r2SCAN+rVV10 predicts that a surface O atom (bonded to Si; accepting an H bond from N, accepting an H bond from O; 0.4 Å below the adsorbate-free surface's top heavy atom) beside reacted Sn(iPr)(NMe2)3 (turned into C9H27N3Sn (with H2 from the slab, on O)) on hydroxylated α-cristobalite SiO₂(101) (single silanols, 4.9 OH/nm²) (adsorbed at an areal density of 0.61/nm²) (remark: other products may be lower) has a bonded O–Si distance of 1.58 Å, an accepted H-bond length (H···acceptor, O donor) of 1.77 Å and an accepted H-bond length (H···acceptor, N donor) of 1.60 Å.